Relaxed structures from a DFT study of interstitial Na at the threading mixed (a+c) dislocation in AlN (P63mc)

They can include metastable forms and reference structures, such as a clean host or a free molecule. Learned potentials proposed many of the starting structures, and made any amorphous part.

The defect in the dipole's cell (Al336N336Na, charge +1), relaxed in r2SCAN:
673
Lattice="18.421 -18.8895 1.8583 18.7425 18.8895 -2.6399 0 0 9.9566" pbc="T T T"
N 22.893 11.654 -1.54
Al 27.468 7.242 -1.415
N 19.835 11.692 -1.409
N 16.702 11.75 -1.443
Al 25.926 9.858 -1.272
N 21.592 14.372 -1.262
Al 13.472 9.955 -1.17
N 18.558 14.404 -1.205
N 15.473 14.506 -1.238
Al 24.419 7.21 -1.083
Al 26.049 4.583 -1.048
Al 15.097 7.21 -1.006
Al 22.867 9.871 -0.997
Al 24.46 12.522 -1.015
Al 18.247 7.216 -0.885
Al 21.356 7.2 -0.911
Al 16.643 9.919 -0.933
Al 19.781 9.889 -0.883
Al 15.138 12.651 -0.886
N 20.421 17.1 -0.939
N 17.35 17.163 -0.891
Al 27.884 2.05 -0.762
Al 16.823 4.519 -0.804
Al 19.945 4.52 -0.773
Al 23.022 4.518 -0.846
Al 18.314 12.587 -0.763
Al 21.412 12.566 -0.808
Al 24.838 1.849 -0.677
Al 34.54 1.034 -0.59
Al 31.432 1.239 -0.603
Al 18.668 1.822 -0.586
Al 21.755 1.82 -0.61
Al 29.496 -0.388 -0.492
Al 17.129 15.33 -0.515
Al 20.134 15.285 -0.537
Al 26.622 -0.811 -0.399
N 31.867 4.685 -0.311
Al 18.957 18.024 -0.223
Al 9.444 0.453 -0.071
Al 33.409 3.72 -0.074
Al 28.362 -3.565 0.016
Na 30.695 -2.585 0.041
N 7.092 4.409 -0.016
Al 6.563 0.78 0.063
Al 3.514 0.872 0.082
Al 13.168 -3.682 0.228
N 28.949 4.667 0.312
N 8.823 7.086 0.288
Al 30.24 -6.156 0.441
Al 5.431 3.538 0.394
N 10.385 9.894 0.425
N 10.371 4.266 0.472
N 27.417 7.259 0.465
N 8.718 -4.668 0.63
Al 8.62 3.43 0.601
N 11.957 7.114 0.639
N 25.883 9.885 0.613
Al 11.756 -6.371 0.702
Al 30.524 3.94 0.697
Al 7.184 6.199 0.694
N 13.508 9.955 0.749
N 7.166 -7.276 0.79
N 26.039 4.559 0.832
N 24.4 7.211 0.804
Al 28.994 6.422 0.878
N 15.115 7.201 0.908
N 22.839 9.89 0.895
N 24.404 12.563 0.872
Al 10.243 -9.018 0.971
Al 10.27 -3.869 0.994
N 32.726 -1.502 1.011
N 13.671 4.413 0.956
N 23.035 4.506 1.047
Al 10.355 6.118 1.03
N 18.258 7.213 1.019
N 21.354 7.201 0.985
Al 27.456 9.015 1.037
N 16.654 9.932 0.976
N 19.77 9.906 1.017
N 15.155 12.688 1.024
N 27.965 1.956 1.125
N 16.845 4.501 1.104
N 19.964 4.508 1.127
N 18.284 12.625 1.141
N 21.369 12.6 1.089
Al 8.738 -6.414 1.2
N 5.832 -4.578 1.172
N 24.876 1.82 1.222
Al 11.924 8.968 1.174
N 34.544 1.074 1.315
N 31.474 1.371 1.288
N 12.498 1.612 1.323
N 15.6 1.766 1.306
N 18.693 1.804 1.316
N 21.784 1.802 1.291
Al 25.965 6.348 1.305
Al 13.505 11.783 1.34
N 29.599 -0.557 1.367
Al 27.601 3.748 1.388
Al 13.547 6.258 1.409
Al 24.397 8.985 1.371
N 20.037 15.325 1.36
N 16.938 15.362 1.38
Al 32.861 -3.219 1.518
N 7.8 -1.97 1.501
N 20.506 -0.905 1.52
N 23.588 -0.899 1.503
N 26.661 -0.837 1.493
Al 12.155 3.44 1.533
Al 22.915 6.304 1.543
Al 15.061 9.027 1.458
Al 22.908 11.651 1.549
N 4.743 -1.836 1.619
N 11.317 -1.333 1.628
N 14.343 -0.994 1.628
N 17.425 -0.916 1.559
Al 24.601 3.629 1.638
Al 16.702 6.318 1.594
Al 19.827 6.312 1.634
Al 18.212 9.013 1.59
Al 21.324 8.988 1.559
Al 16.69 11.721 1.625
N 22.322 -14.389 1.717
N 19.209 -14.332 1.739
Al 7.392 -3.75 1.732
N 19.217 -3.612 1.741
N 22.305 -3.615 1.715
Al 34.358 -0.723 1.705
Al 15.313 3.585 1.711
Al 21.537 3.611 1.748
Al 19.83 11.682 1.671
N 18.879 18.058 1.671
N 25.424 -3.587 1.771
N 9.414 0.484 1.791
Al 18.439 3.616 1.77
N 33.379 3.794 1.796
Al 21.563 14.353 1.827
N 16.148 -14.267 1.899
N 20.922 -11.687 1.87
N 24.067 -11.743 1.922
N 22.53 -9.024 1.92
N 20.914 -6.318 1.86
N 24.035 -6.324 1.887
N 16.156 -3.633 1.854
N 28.611 -3.472 1.917
Al 31.335 -0.447 1.856
Al 23.366 0.919 1.929
Al 26.486 0.998 1.875
Al 15.324 14.421 1.867
Al 18.484 14.385 1.882
Al 18.87 -17.964 1.982
N 17.823 -11.645 1.973
N 19.412 -8.993 1.95
N 25.673 -9.039 2.032
N 17.823 -6.309 1.95
N 27.181 -6.27 2.041
Al 4.419 -3.644 1.996
N 6.568 0.819 1.951
Al 14.122 0.836 2.003
N 3.526 0.898 1.979
Al 17.188 0.9 1.983
Al 20.271 0.908 1.966
Al 29.645 1.534 1.984
N 16.326 -8.981 2.124
N 13.141 -3.759 2.094
Al 33.067 2.018 2.077
Al 20.391 17.077 2.138
Al 20.736 -15.29 2.228
N 14.755 -11.607 2.243
N 14.763 -6.342 2.176
Al 18.999 -1.801 2.197
Al 22.079 -1.798 2.169
Al 25.173 -1.758 2.177
Al 28.287 -1.628 2.173
Al 11.174 0.522 2.174
Al 17.321 17.132 2.185
Al 17.67 -15.237 2.316
Al 15.935 -1.823 2.274
Al 9.49 -1.489 2.335
Al 6.358 -1.016 2.288
N 5.45 3.571 2.3
Al 22.464 -12.618 2.424
N 13.253 -8.974 2.442
N 30.382 -6.135 2.387
Al 17.718 -4.506 2.442
Al 20.781 -4.508 2.361
Al 23.886 -4.502 2.375
Al 12.895 -1.969 2.39
Al 3.272 -0.92 2.359
Al 19.366 -12.574 2.456
Al 20.966 -9.903 2.504
Al 24.084 -9.938 2.54
Al 19.383 -7.2 2.513
Al 22.478 -7.216 2.475
Al 27.054 -4.428 2.502
N 8.637 3.438 2.493
N 30.381 3.666 2.461
Al 16.308 -12.528 2.645
Al 17.885 -9.877 2.614
Al 25.612 -7.208 2.566
N 11.703 -6.343 2.581
Al 14.705 -4.552 2.645
N 7.208 6.215 2.602
N 11.712 -11.595 2.66
Al 27.223 -9.964 2.727
Al 16.328 -7.203 2.684
Al 8.199 1.594 2.653
Al 5.123 1.744 2.668
Al 2.052 1.809 2.684
Al 28.763 -7.141 2.8
N 10.138 -3.658 2.766
Al 31.936 4.591 2.801
N 28.945 6.356 2.758
Al 14.826 -9.851 2.874
N 10.192 -8.995 2.852
N 27.413 8.98 2.919
Al 13.285 -12.469 3.032
Al 13.284 -7.207 3.003
Al 30.387 -4.342 3.036
Al 7.095 4.37 3.047
N 10.41 6.12 2.952
N 8.679 -6.361 3.079
Al 11.696 -4.554 3.097
N 11.964 8.956 3.091
N 32.247 -3.417 3.181
N 25.917 6.308 3.191
Al 11.775 -9.849 3.259
N 27.511 3.658 3.255
N 13.577 6.245 3.319
Al 8.79 7.069 3.348
N 24.361 8.966 3.259
N 13.542 11.798 3.255
Al 10.254 -7.247 3.446
N 12.136 3.45 3.425
Al 29.064 4.619 3.435
N 22.877 6.28 3.437
N 15.083 9.029 3.37
N 22.89 11.656 3.438
N 24.541 3.587 3.529
N 16.7 6.307 3.5
N 19.804 6.298 3.534
N 18.209 9.02 3.493
N 21.304 8.984 3.455
Al 10.345 9.872 3.478
N 16.697 11.761 3.538
N 7.282 -3.663 3.597
N 34.252 -0.753 3.587
N 15.292 3.564 3.617
N 21.491 3.58 3.647
Al 10.41 4.29 3.554
Al 27.469 7.237 3.564
N 19.828 11.701 3.57
N 31.311 -0.543 3.714
N 18.407 3.591 3.674
Al 11.937 7.12 3.699
Al 25.926 9.856 3.706
N 21.575 14.376 3.718
Al 8.835 -4.625 3.75
N 23.319 0.88 3.831
N 26.433 0.947 3.78
Al 13.481 9.946 3.816
N 18.503 14.422 3.779
N 15.358 14.531 3.758
N 18.877 -17.94 3.883
Al 7.213 -7.256 3.889
N 4.332 -3.596 3.887
N 14.095 0.8 3.898
N 17.153 0.866 3.882
N 20.229 0.875 3.866
N 29.563 1.334 3.86
Al 26.052 4.577 3.93
Al 24.421 7.208 3.895
N 11.153 0.552 4.048
N 33.032 2.05 3.957
Al 13.647 4.454 4.017
Al 15.099 7.208 3.974
Al 16.643 9.923 4.046
Al 22.867 9.871 3.981
Al 24.459 12.521 3.963
N 20.411 17.103 4.037
N 20.746 -15.266 4.13
N 18.959 -1.835 4.096
N 22.042 -1.831 4.069
N 25.139 -1.797 4.078
N 28.245 -1.689 4.081
Al 32.657 -1.638 4.122
Al 23.023 4.518 4.133
Al 18.247 7.217 4.094
Al 21.356 7.201 4.068
Al 19.779 9.894 4.095
Al 15.128 12.653 4.107
N 17.338 17.167 4.084
N 17.668 -15.209 4.211
N 15.894 -1.863 4.17
N 9.43 -1.383 4.236
N 6.292 -0.961 4.189
Al 27.889 2.02 4.226
Al 16.824 4.519 4.175
Al 19.945 4.52 4.205
Al 18.305 12.597 4.219
Al 21.409 12.568 4.172
N 22.471 -12.598 4.325
Al 5.841 -4.599 4.273
N 17.674 -4.537 4.335
N 20.749 -4.532 4.259
N 23.859 -4.527 4.277
N 12.874 -2.025 4.268
N 3.202 -0.874 4.258
Al 24.838 1.846 4.299
N 19.359 -12.557 4.351
N 20.956 -9.898 4.403
N 24.089 -9.935 4.446
N 19.356 -7.212 4.408
N 22.466 -7.226 4.378
N 27.009 -4.464 4.405
Al 34.515 1.01 4.387
Al 31.427 1.227 4.395
Al 12.499 1.679 4.393
Al 15.582 1.795 4.381
Al 18.669 1.822 4.392
Al 21.756 1.82 4.368
Al 20.108 15.289 4.438
N 16.285 -12.508 4.531
N 17.86 -9.873 4.506
N 25.614 -7.225 4.477
N 14.642 -4.59 4.528
Al 29.569 -0.505 4.504
N 8.145 1.658 4.543
Al 17.041 15.348 4.475
Al 17.411 -17.01 4.614
N 27.243 -9.981 4.64
N 16.282 -7.22 4.573
Al 7.746 -2.044 4.602
Al 17.407 -0.892 4.637
Al 20.482 -0.888 4.598
Al 23.56 -0.878 4.582
Al 26.637 -0.811 4.577
N 1.996 1.847 4.581
N 5.076 1.79 4.565
N 28.773 -7.195 4.708
Al 4.711 -1.866 4.698
Al 11.29 -1.212 4.725
Al 14.33 -0.951 4.704
N 31.85 4.672 4.663
Al 19.248 -14.361 4.824
Al 22.344 -14.416 4.792
N 14.781 -9.868 4.76
Al 19.202 -3.596 4.82
Al 22.279 -3.6 4.787
Al 25.378 -3.57 4.827
Al 18.947 18.024 4.754
N 13.227 -12.517 4.911
Al 20.936 -11.698 4.949
N 13.225 -7.239 4.887
Al 20.905 -6.306 4.937
N 30.142 -4.404 4.855
Al 16.155 -3.607 4.94
Al 9.443 0.452 4.908
Al 33.403 3.716 4.902
Al 16.208 -14.298 4.994
Al 24.061 -11.756 4.991
Al 19.423 -8.99 5.032
Al 22.522 -9.022 4.994
Al 17.828 -6.297 5.034
Al 24.011 -6.314 4.96
N 11.61 -4.635 4.964
Al 28.524 -3.485 5.003
Al 6.56 0.779 5.041
N 7.089 4.405 4.961
Al 17.858 -11.655 5.06
N 11.726 -9.881 5.14
Al 25.648 -9.044 5.097
Al 27.147 -6.273 5.106
Al 3.509 0.871 5.06
Al 16.352 -8.98 5.214
Al 13.169 -3.683 5.206
Al 14.804 -11.633 5.337
N 10.195 -7.282 5.324
Al 14.784 -6.322 5.271
N 28.947 4.658 5.295
N 8.818 7.075 5.263
Al 30.289 -6.2 5.418
Al 5.428 3.535 5.372
N 10.37 4.263 5.449
N 27.417 7.257 5.442
N 10.37 9.861 5.392
Al 13.296 -8.985 5.537
N 8.716 -4.669 5.609
Al 8.619 3.429 5.577
N 11.956 7.11 5.617
N 25.883 9.884 5.59
Al 11.756 -6.372 5.681
Al 30.519 3.925 5.699
Al 7.18 6.193 5.671
N 13.505 9.956 5.735
Al 11.77 -11.624 5.76
N 7.165 -7.277 5.769
N 26.036 4.558 5.81
N 24.399 7.211 5.782
Al 10.243 -9.02 5.95
N 13.671 4.413 5.934
Al 28.994 6.418 5.857
N 15.115 7.202 5.887
N 22.84 9.888 5.873
N 24.406 12.562 5.85
Al 10.269 -3.871 5.972
N 32.689 -1.526 6.014
N 23.033 4.506 6.025
Al 10.353 6.114 6.008
N 18.257 7.215 5.997
N 21.354 7.201 5.963
Al 27.457 9.013 6.015
N 16.652 9.937 5.953
N 19.77 9.906 5.994
N 15.145 12.704 6.013
N 27.942 1.952 6.108
N 16.845 4.501 6.083
N 19.963 4.508 6.105
N 18.287 12.625 6.121
N 21.371 12.598 6.068
Al 8.738 -6.415 6.179
N 5.827 -4.578 6.151
N 24.868 1.819 6.2
Al 11.92 8.961 6.152
N 34.529 1.068 6.284
N 31.457 1.345 6.282
N 12.497 1.612 6.301
N 15.599 1.766 6.285
N 18.692 1.804 6.294
N 21.781 1.803 6.269
Al 25.964 6.347 6.283
Al 24.398 8.985 6.349
Al 13.483 11.796 6.328
N 20.056 15.328 6.334
Al 32.505 -3.291 6.441
N 29.556 -0.542 6.383
Al 27.597 3.744 6.365
Al 13.547 6.258 6.387
Al 15.06 9.029 6.437
N 16.993 15.376 6.369
N 17.347 -16.985 6.506
N 7.798 -1.971 6.479
N 17.423 -0.916 6.537
N 20.501 -0.905 6.498
N 23.577 -0.898 6.48
N 26.642 -0.842 6.474
Al 12.154 3.439 6.511
Al 22.914 6.304 6.521
Al 21.324 8.987 6.537
Al 22.91 11.649 6.528
N 4.739 -1.836 6.597
N 11.316 -1.333 6.606
N 14.343 -0.994 6.606
Al 24.599 3.629 6.616
Al 16.702 6.319 6.573
Al 19.826 6.313 6.612
Al 18.21 9.015 6.567
Al 16.686 11.728 6.604
Al 19.832 11.68 6.649
N 22.319 -14.391 6.695
N 19.204 -14.336 6.718
Al 7.389 -3.751 6.71
N 19.213 -3.612 6.718
N 22.293 -3.615 6.689
N 25.384 -3.591 6.731
Al 34.333 -0.742 6.659
Al 15.312 3.585 6.689
Al 18.438 3.616 6.748
Al 21.535 3.611 6.726
N 18.904 18.065 6.65
N 20.919 -11.689 6.849
N 20.911 -6.319 6.838
N 16.155 -3.633 6.832
Al 31.309 -0.505 6.833
N 9.413 0.483 6.769
N 33.375 3.792 6.771
Al 21.573 14.352 6.802
Al 15.358 14.477 6.814
N 16.143 -14.269 6.878
N 24.064 -11.747 6.9
N 19.411 -8.994 6.929
N 22.526 -9.027 6.898
N 17.821 -6.31 6.929
N 24.027 -6.327 6.867
N 28.497 -3.494 6.91
N 6.566 0.818 6.929
Al 20.268 0.908 6.944
Al 23.359 0.919 6.907
Al 26.469 0.993 6.855
Al 29.602 1.435 6.916
Al 18.508 14.386 6.85
Al 18.86 -17.968 6.962
N 17.821 -11.646 6.951
N 25.666 -9.049 7.008
N 27.166 -6.289 7.022
Al 4.411 -3.644 6.974
Al 14.122 0.836 6.981
N 3.523 0.898 6.957
Al 17.186 0.9 6.961
N 16.325 -8.983 7.102
N 13.141 -3.759 7.072
Al 22.07 -1.798 7.145
Al 25.153 -1.763 7.149
Al 33.056 2.011 7.051
Al 20.406 17.076 7.115
Al 20.732 -15.292 7.206
N 14.751 -11.612 7.221
N 14.762 -6.343 7.154
Al 18.996 -1.801 7.175
Al 28.25 -1.634 7.165
Al 11.173 0.522 7.152
Al 17.355 17.137 7.154
Al 17.663 -15.244 7.295
N 30.327 -6.256 7.313
Al 20.773 -4.509 7.339
Al 23.858 -4.505 7.349
Al 15.934 -1.823 7.252
Al 9.489 -1.49 7.313
Al 6.357 -1.017 7.266
Al 3.268 -0.92 7.337
N 5.449 3.57 7.278
Al 19.363 -12.576 7.434
Al 22.461 -12.621 7.402
N 13.252 -8.975 7.42
Al 17.716 -4.507 7.42
Al 12.894 -1.969 7.368
Al 20.963 -9.905 7.482
Al 24.078 -9.944 7.518
Al 19.381 -7.202 7.492
Al 22.472 -7.22 7.454
Al 25.596 -7.224 7.544
Al 26.944 -4.449 7.459
N 8.636 3.437 7.47
N 30.397 3.708 7.461
Al 16.306 -12.53 7.624
N 11.709 -11.598 7.638
Al 17.884 -9.878 7.593
N 11.703 -6.343 7.559
Al 14.704 -4.553 7.623
Al 8.198 1.594 7.631
Al 5.122 1.743 7.646
N 7.205 6.212 7.58
Al 27.212 -9.982 7.704
Al 16.327 -7.204 7.662
N 10.139 -3.658 7.743
Al 2.048 1.809 7.661
N 28.942 6.37 7.735
N 10.192 -8.997 7.83
Al 28.728 -7.207 7.789
Al 29.926 -4.495 7.764
Al 31.947 4.61 7.781
Al 14.824 -9.854 7.852
N 10.409 6.117 7.931
N 27.411 8.983 7.897
Al 13.28 -12.477 8.009
Al 13.283 -7.208 7.982
Al 7.094 4.368 8.026
N 8.68 -6.362 8.057
Al 11.697 -4.554 8.075
N 11.958 8.952 8.069
Al 11.775 -9.851 8.238
N 32.369 -3.291 8.245
N 27.508 3.674 8.23
N 25.916 6.312 8.169
N 24.362 8.967 8.238
N 13.511 11.823 8.243
N 13.577 6.244 8.297
Al 8.788 7.065 8.328
N 15.079 9.034 8.348
Al 10.254 -7.248 8.424
N 12.136 3.449 8.403
Al 29.064 4.633 8.406
N 22.877 6.279 8.415
N 21.306 8.981 8.433
N 34.328 -0.696 8.548
N 24.541 3.588 8.508
Al 10.41 4.289 8.534
N 16.698 6.308 8.478
N 19.804 6.297 8.512
N 18.209 9.017 8.471
Al 10.338 9.861 8.469
N 7.285 -3.663 8.574
N 15.292 3.564 8.595
N 21.491 3.58 8.625
Al 8.837 -4.626 8.728
N 31.307 -0.553 8.719
N 18.406 3.592 8.652
Al 11.937 7.118 8.678
N 20.228 0.875 8.845
N 23.318 0.882 8.81
N 26.436 0.951 8.761
N 29.56 1.376 8.808
N 18.871 -17.939 8.861
Al 7.214 -7.258 8.867
N 4.34 -3.596 8.864
N 14.095 0.8 8.876
N 17.152 0.866 8.86
N 33.043 2.053 8.934
N 22.036 -1.83 9.047
Al 32.781 -1.563 9.027
N 11.153 0.552 9.027
Al 13.647 4.454 8.995
N 20.744 -15.266 9.107
N 15.893 -1.863 9.148
N 18.956 -1.834 9.074
N 25.127 -1.8 9.053
N 28.244 -1.684 9.067
N 17.665 -15.212 9.187
Al 5.845 -4.6 9.25
N 20.738 -4.533 9.237
N 12.875 -2.025 9.246
N 9.432 -1.383 9.214
N 6.297 -0.961 9.167
N 3.212 -0.873 9.235
N 19.358 -12.558 9.329
N 22.469 -12.6 9.303
N 17.671 -4.537 9.313
N 23.825 -4.53 9.255
N 20.954 -9.9 9.381
N 24.085 -9.941 9.425
N 19.353 -7.213 9.387
N 22.458 -7.23 9.357
N 26.885 -4.497 9.364
Al 12.499 1.679 9.372
Al 15.582 1.795 9.36
N 16.286 -12.509 9.509
N 17.859 -9.873 9.484
N 25.595 -7.242 9.454
N 14.641 -4.59 9.507
N 8.147 1.66 9.521
N 5.08 1.791 9.543
Al 17.4 -17.015 9.587
N 27.236 -9.992 9.62
N 16.282 -7.219 9.551
N 29.867 -4.531 9.565
Al 7.749 -2.045 9.58
Al 17.406 -0.892 9.615
Al 20.479 -0.887 9.577
Al 23.553 -0.876 9.561
N 2.004 1.85 9.559
N 14.784 -9.863 9.737
N 28.744 -7.231 9.703
Al 4.717 -1.867 9.676
Al 11.29 -1.211 9.703
Al 14.33 -0.951 9.683
Al 19.246 -14.363 9.801
Al 22.343 -14.417 9.77
Al 19.196 -3.595 9.799
Al 22.261 -3.599 9.77
Al 25.323 -3.568 9.824
N 13.234 -12.503 9.887
Al 20.935 -11.699 9.928
N 13.225 -7.237 9.865
Al 20.901 -6.307 9.916
Al 24.002 -6.317 9.938
N 11.611 -4.634 9.942
Al 16.154 -3.607 9.918
Al 16.207 -14.3 9.969
Al 24.059 -11.759 9.97
Al 17.858 -11.655 10.038
Al 19.422 -8.991 10.011
Al 22.52 -9.025 9.973
Al 17.827 -6.296 10.013
N 11.727 -9.877 10.118
Al 25.643 -9.053 10.078
Al 27.12 -6.293 10.084
Al 16.353 -8.978 10.192
Al 14.784 -6.321 10.249
Al 14.809 -11.627 10.315
N 10.195 -7.28 10.302
Al 13.297 -8.982 10.515
Al 11.771 -11.619 10.736
N 17.363 -16.972 11.483
